Q: What does PBEsol give for a zinc substitutional on gallium in GaIr2Y5 (#69) (1 of 4 replaced)?
A: The energy of substitution is 0.61 eV.